First-principles data

Task: estimate the r²SCAN-D4//ωB97X-D3(BJ) result for the reaction TaHF3(g) + e⁻ → TaHF2⁺(g) + F⁻(g) + e⁻ (remark: not checked against measurements).
Answer: thermochemical threshold E_th(0 K) 10.92 eV